{"compound": "Nb2P4TaW", "space_group": "#25", "system": "hafnium dopant on a niobium site (site 2 of 2), sublattice concentration 1/8", "method": "r2SCAN meta-GGA", "substitution energy [eV]": -0.37}
{"compound": "CsUAgSe3", "space_group": "Cmcm", "method": "DFT (PBEsol)", "density of states within about 0.4 eV of the Fermi level [states/eV per atom]": 1.011, "spin polarisation near the Fermi level [%]": 99.09, "largest spin moment on one atom [μB]": 1.932}
{"compound": "Y2CN2O2", "space_group": "P-3m1", "system": "(11-20) surface, 7.4 Å film", "method": "DFT (PBEsol)", "electron affinity [eV]": 1.55}
{"compound": "Zr4FeNiAs2", "space_group": "Pm", "method": "r²SCAN+rVV10", "calculated band gap [eV]": 0.00}
{"compound": "Ba2NbO6Ti", "space_group": "#225", "method": "DFT (PBEsol)", "remark": "doubtful", "density of states within about 0.4 eV of the Fermi level [states/eV per atom]": 0.197}
{"compound": "ordered W0.5Mo1.5CuAl5", "space_group": "#65", "method": "r2SCAN meta-GGA", "lattice constant a [Å]": 7.513, "lattice constant b [Å]": 16.44, "lattice constant c [Å]": 3.755}
{"compound": "Ta2NbIn2S6", "space_group": "C2", "system": "neutral In vacancy, 33-atom cell", "method": "DFT (PBEsol)", "mean outward shift of the defect site's first shell of neighbours [Å]": -0.072, "largest shift of a host atom [Å]": 0.220}
{"compound": "Ag2ZnSiS4", "space_group": "Pc", "system": "Cd substituting for Ag (site 1 of 2), 1 in 8", "method": "HSE06 hybrid DFT", "calculated widest gap near the Fermi level [eV]": 2.389, "calculated gap between filled and empty levels [eV]": 0.000, "observed": "undoped Ag2ZnSiS4 (monoclinic, Pc): band gap 3.28 eV (direct)"}